Compound  Symmetry  System  Theory  Remark  Result
GaSb  F$\bar{4}$3m, no. 216  under a constant hydrostatic pressure of 8 GPa, in shear on (111) along [11-2], other stresses relaxed, stress and strain counted from the hydrostatic state  r2SCAN  on a k-mesh that may miss the band edges  calculated band gap (at 17.5% shear strain) 0.00 eV; calculated band gap (at 21% shear strain) 0.00 eV; calculated band gap (at 24.5% shear strain) 0.00 eV; calculated band gap (at 28% shear strain) 0.00 eV
SnO$_2$  P4$_2$/mnm, no. 136  rutile-type structure, in shear on (110) along [001], other stresses relaxed  r2SCAN  on a k-mesh that may miss the band edges  calculated band gap (at 0% shear strain) 1.73 eV; calculated band gap (at 1.4% shear strain) 1.73 eV; calculated band gap (at 3.5% shear strain) 1.72 eV; calculated band gap (at 7% shear strain) 1.67 eV; calculated band gap (at 10.5% shear strain) 1.60 eV; calculated band gap (at 14% shear strain) 1.50 eV
Si  P63/mmc  cleavage on the (10-10) plane, hexagonal-diamond structure, cut between atomic planes 2.21 Å apart  r2SCAN  on a k-mesh that may miss the band edges  calculated band gap (at a rigid opening of 1.4 Å) 0.00 eV; calculated band gap (at a rigid opening of 1.9 Å) 0.00 eV; calculated band gap (at a rigid opening of 2.6 Å) 0.00 eV; calculated band gap (at a rigid opening of 3.6 Å) 0.00 eV